Calculated properties

Task: estimate the r²SCAN result for tetragonal Cd5STe4 [#119].
Answer: lowest optical-branch frequency at the BZ center (negative for an imaginary mode) 29.84 cm⁻¹, average lattice thermal conductivity at room temperature 3.845 W/mK, lattice contribution to the thermal conductivity normal to the c axis at room temperature 4.207 W/mK and mean κ_lat of the monoisotopic crystal at room temperature 3.895 W/mK

Task: estimate the r²SCAN result for monoclinic Sr2SnPbSi [#6] (+2.4% (010) biaxial strain, out-of-plane dimension fixed).
Answer: lowest optical-branch frequency at the BZ center (negative for an imaginary mode) 48.92 cm⁻¹

Q: What does PBEsol give for monoclinic Hg4S2SeTe [#8]?
A: The lowest optical-branch frequency at the BZ center (negative for an imaginary mode) is -53.66 cm⁻¹.

Q: What does rVV10 give for orthorhombic VIn3O4Cl4 [#42]?
A: The lowest optical-branch frequency at the BZ center (negative for an imaginary mode) is 73.96 cm⁻¹.

Q: What does PBEsol give for rhombohedral Bi2Sc2AlN5 [#160]?
A: The lowest optical-branch frequency at the BZ center (negative for an imaginary mode) is 43.21 cm⁻¹.

Q: What does r²SCAN give for orthorhombic MnAlF5 [#71] ((100) biaxial strain, ε = +1.6%)?
A: The lowest optical-branch frequency at the BZ center (negative for an imaginary mode) is 69.94 cm⁻¹.

Task: estimate the PET-OMat-S (machine-learned potential) result for cubic TiMnCoSn [#216].
Answer: lowest optical-branch frequency at the BZ center (negative for an imaginary mode) 218.4 cm⁻¹

Experiment gives Ca2GeO4 (cunyite, Pnma) a thermal conductivity of 0.03 W/(cm K) (298 K, Cr4+-doped laser crystal).
Task: estimate the PBEsol result for Ca2GeO4 [Fddd].
Answer: lowest optical-branch frequency at the BZ center (negative for an imaginary mode) 96.92 cm⁻¹, ε_∞ (isotropic average) 3.369, average lattice thermal conductivity at room temperature 6.756 W/mK, mean κ_lat of the monoisotopic crystal at room temperature 6.814 W/mK and long-wavelength refractive index n_∞ averaged over polarisation directions 1.835

Task: estimate the PBEsol result for trigonal In3AlAs2Sb2 [#156] (+2% [0001] uniaxial strain, lateral dimensions fixed).
Answer: lowest optical-branch frequency at the BZ center (negative for an imaginary mode) 28.32 cm⁻¹

Task: estimate the PBEsol result for monoclinic CaSnP2O8 [#12].
Answer: lowest optical-branch frequency at the BZ center (negative for an imaginary mode) 28.86 cm⁻¹, ε_∞ (isotropic average) 3.051 and long-wavelength refractive index n_∞ averaged over polarisation directions 1.747

Task: estimate the PBEsol result for Y2Ru2Zn [Immm] (+1.2% shear strain between [010] and [100]).
Answer: lowest optical-branch frequency at the BZ center (negative for an imaginary mode) 113.1 cm⁻¹

Q: What does rVV10 give for rhombohedral GePTe3 [#148] ((0001) biaxial strain, ε = +1.5%)?
A: The lowest optical-branch frequency at the BZ center (negative for an imaginary mode) is 37.79 cm⁻¹.

Q: What does HSE06 give for LaFe2Si [R-3m] (remark: doubtful)?
A: The lowest optical-branch frequency at the BZ center (negative for an imaginary mode) is 54.08 cm⁻¹.

Q: What does PBE0 give for orthorhombic Na2AgCl3 [#71] ((001) biaxial strain, ε = +1%)?
A: The lowest optical-branch frequency at the BZ center (negative for an imaginary mode) is 54.13 cm⁻¹.

Task: estimate the PET-OMat-S (machine-learned potential) result for tetragonal CaRuSn [#129].
Answer: lowest optical-branch frequency at the BZ center (negative for an imaginary mode) 93.48 cm⁻¹

Task: estimate the PBEsol result for trigonal NaFeO6Br [#149] (remark: doubtful: two programs disagree under PBEsol).
Answer: lowest optical-branch frequency at the BZ center (negative for an imaginary mode) 89.34 cm⁻¹

Q: What does PET-MAD-S 1.6 (machine-learned potential) give for monoclinic Zr4Sc2C3 [#12]?
A: The lowest optical-branch frequency at the BZ center (negative for an imaginary mode) is 151.5 cm⁻¹.

Q: What does MACE-MPA-0 (machine-learned potential) give for monoclinic Bi2Sn2O7 (bismuth pyrostannate) [#12]?
A: The lowest optical-branch frequency at the BZ center (negative for an imaginary mode) is 40.44 cm⁻¹.

Q: What does HSE06 give for Ir2Ni4In2BC [I4/mmm]?
A: The lowest optical-branch frequency at the BZ center (negative for an imaginary mode) is 51.16 cm⁻¹.

Q: What does rev-vdW-DF2 give for 2H-SnS2 [P-3m1] (+2.25% shear strain between [0001] and [11-20])?
A: The lowest optical-branch frequency at the BZ center (negative for an imaginary mode) is 192.0 cm⁻¹.

Q: What does PBEsol give for trigonal CdO (cadmium(II) oxide) [#156]?
A: The lowest optical-branch frequency at the BZ center (negative for an imaginary mode) is 30.53 cm⁻¹.

Q: What does PBEsol give for EuZn3In [I4mm]?
A: The lowest optical-branch frequency at the BZ center (negative for an imaginary mode) is 39.68 cm⁻¹.

Task: estimate the HISS result for GaVO4 [I41/a].
Answer: lowest optical-branch frequency at the BZ center (negative for an imaginary mode) 47.34 cm⁻¹

Task: estimate the PBEsol result for monoclinic LuInF4 [#15].
Answer: lowest optical-branch frequency at the BZ center (negative for an imaginary mode) 35.48 cm⁻¹, ε_∞ (isotropic average) 3.029 and long-wavelength refractive index n_∞ averaged over polarisation directions 1.740